## orthorhombic V₁₁Pt (Immm)
MEAM (force field) results
modulus of rigidity (Hill average): 57.85 GPa
aggregate Young's modulus Y (VRH): 155.3 GPa
Hill-averaged Poisson ratio: 0.342
longitudinal acoustic velocity (polycrystalline average): 5.684 km/s
polycrystalline transverse sound velocity: 2.785 km/s
Debye temperature from elastic wave velocities: 386.2 K

## trigonal CdHg₅Se₆ (P31m)
Stillinger-Weber (force field) results
modulus of rigidity (Hill average): 20.61 GPa
aggregate Young's modulus Y (VRH): 54.60 GPa
enthalpy of mixing ΔH_mix from the P63mc end members CdSe and HgSe: 0.032 meV per atom
Hill-averaged Poisson ratio: 0.325
longitudinal acoustic velocity (polycrystalline average): 3.184 km/s
polycrystalline transverse sound velocity: 1.622 km/s